- As4SnY3 in Pm-3m, no. 221: DFT (LDA) B0 83 GPa
- half-Heusler HfCoBi in F-43m: DFT (LDA) B0 149 GPa
- HfPtGa in P63/mmc: optB88-vdW B0 160 GPa
- CaCd2Ga2N4 in Cm: DFT-PBEsol B0 121 GPa
- Cl5FRaSn in Cm, no. 8: DFT-PBEsol B0 20 GPa
- Cd5Te7Zn2 in Imm2, no. 44: DFT-PBEsol B0 43 GPa
- copper selenophosphate (Cu3PSe4) in P-43m, no. 215: DFT (LDA) B0 81 GPa
- Ge2Hf2SiTiZr3 in Amm2, no. 38: PET-OMat-S (machine-learned potential) B0 125 GPa
- Hf2Ti3VIn2C2 in Fmmm: DFT-PBEsol B0 162 GPa
- NiPt3Si8 in Pm-3m, no. 221: DFT (LDA) B0 161 GPa
- Al2As3BiGa2 in R3m, no. 160: DFT-PBEsol B0 60 GPa
- BiBr3Cl3CsHg in P1, no. 1: DFT-PBEsol (remark: doubtful: it relaxed to a cell whose proportions differ from the given one's by over 8%) B0 9 GPa
- SnGeSTe in Pmn21: DFT (LDA) B0 33 GPa
- Mg4Sn3GeN8 in P1: DFT-PBEsol B0 133 GPa
- InB4NAs4 in R3m: PET-MAD-S 1.6 (machine-learned potential) B0 125 GPa
- Ba2CuFO2 in R-3m, no. 166: vdW-DF-cx B0 47 GPa